First-principles data

[r²SCAN+SOC] cubic LaAg₅ (F4̄3m), neutral Ag vacancy defect (Vac_Ag) (6-fold site), cell size N_atoms = 24: density of states within about 0.4 eV of the Fermi level = 0.484 states/eV per atom
[HSE] D022 tantalum trialuminide, Pb-on-Ta substitution (Pb_Ta), substitution level 1/9: substitution energy = 4.9 eV